Simulation summary

| formula | space group | method | average volume per atom [A^3/atom] |
|---|---|---|---|
| copper germanium telluride | Cc | r2SCAN | 27 |